Calculated properties

[HSE06 hybrid DFT] monoclinic V2GeO6 in #12: net magnetization = 0.22 Bohr magnetons per atom
[rVV10] monoclinic TaMo3Se2S4Te2 in #8: volume = 21.7 Å³ per atom
[r2SCAN meta-GGA] AmOCl in P4/nmm (remark: doubtful): near-Fermi-level density of states (DOS, window half-width ≈ 0.2 eV) = 0.689 states/eV per atom, spin polarization near the Fermi level = 100 %
[GGA-PBEsol] monoclinic MgCd3Zn2S6 in #8: direction-averaged hole mass mh (harmonic mean) = 0.447 mₑ
[r2SCAN meta-GGA] tetragonal La4Y4Sc in #139, (001) facet, slab thickness = 5.1 Å (remark: doubtful): near-Fermi-level density of states (DOS, window half-width ≈ 0.2 eV) = 1.958 states/eV per atom
[r2SCAN meta-GGA] tetragonal Y2Pd2In in #127, (100) facet, slab thickness = 11.5 Å: surface formation energy = 1.40 J/m^2
[HISS] tetragonal gadolinium ditelluride in #129, (100) facet, slab thickness = 6.6 Å: net magnetization = 2.38 Bohr magnetons per atom
[GGA-PBEsol] LaZnAsN in P63mc, (11-20) surface, 10.0 Å film: near-Fermi-level density of states (DOS, window half-width ≈ 0.2 eV) = 0.738 states/eV per atom
[HSE06+D3(BJ)] monoclinic NbMoSe4 in #12, 2D form, 3 layers thick: electron work function = 5.74 eV
[GGA-PBEsol] rhombohedral silver chloride in #160, (11-20) facet, slab thickness = 4.2 Å: calculated band gap = 1.98 eV; vs measured: bulk AgCl (rock salt, Fm-3m): band gap 3.25 eV (indirect)
[HSE06 hybrid DFT] cubic Sc7In in #225, neutral Sc vacancy (V(Sc)) (next to 2 In and 10 Sc), 32-atom host supercell: near-Fermi-level density of states (DOS, window half-width ≈ 0.4 eV) = 0.907 states/eV per atom
[HISS] monoclinic CrAlSe3 in #11, 2D form, 1-layer: calculated band gap = 1.99 eV
[PET-OMat-S (machine-learned potential)] Pd2Au8Ag in C2/m: arithmetic mean of the Voigt and Reuss shear moduli = 23.14 GPa, Young's modulus E in the Hill approximation = 65.69 GPa, Poisson's ratio (Hill) = 0.419, polycrystalline longitudinal sound velocity = 3.177 km s⁻¹, polycrystalline shear wave velocity = 1.185 km s⁻¹, Debye characteristic temperature from elastic data = 154.6 K
[HISS] PtZnIn, film with its surfaces parallel to the (110) planes, ≈11 Å thick, In → Sn substitution at the outermost In sites: near-Fermi-level density of states (DOS, window half-width ≈ 0.2 eV) = 0.333 states/eV per atom
[DFT-LDA] tetragonal Y2AgZn3Ga4 in #115, In at the Zn position (In(Zn)) (4-fold site), 1 out of 12: near-Fermi-level density of states (DOS, window half-width ≈ 0.4 eV) = 0.336 states/eV per atom
[r2SCAN meta-GGA] tetragonal Nb4W5 in #139, (100) facet, slab thickness = 9.6 Å: electron work function = 3.92 eV
[r2SCAN meta-GGA] hexagonal Ca2Au3Bi in #191, Zr at the Ca position (Zr(Ca)) (next to 12 Au and 2 Ca), 1 out of 12 (remark: doubtful): near-Fermi-level density of states (DOS, window half-width ≈ 0.4 eV) = 0.330 states/eV per atom
[rev-vdW-DF2] monoclinic Tl5InS4 in #12: E_form = -0.47 eV per atom
[HSE06 hybrid DFT] monoclinic Be2Mg4Te3Se2S in #8: density = 3.712 g/cm³, mean distance to the closest neighbouring atom = 2.438 angstrom, length of lattice vector a = 21.84 angstrom, b = 4.150 angstrom, cell length c = 7.193 angstrom, lattice parameter β (conventional cell) = 109.2 deg
[r²SCAN+rVV10] hexagonal Mn2ZnC in #194, neutral Mn vacancy (V(Mn)), 32-atom supercell, elemental reference states: E_form = 2.62 eV
[HSE06 hybrid DFT] orthorhombic BaPbSn2O6 in #25, La at the Ba position (La(Ba)), 1 out of 4: calculated widest band gap in the vicinity of the Fermi level = 2.502 eV, calculated gap between the highest occupied and lowest unoccupied levels = 0.000 eV
[r2SCAN meta-GGA] tetragonal Hf2PdGe2 in #127, (100) facet, slab thickness = 9.8 Å: mean distance to the closest neighbouring atom = 2.608 angstrom, separation of the film's two opposite outermost atomic planes = 8.795 angstrom, minimum interatomic distance = 2.484 angstrom
[r2SCAN meta-GGA] BaPt2As2 in I4/mmm, (100) surface, 8.9 Å film: surface formation energy = 0.82 J/m^2
[GGA-PBEsol] orthorhombic SrPb4Se2S3 in #71: volume = 27.0 Å³ per atom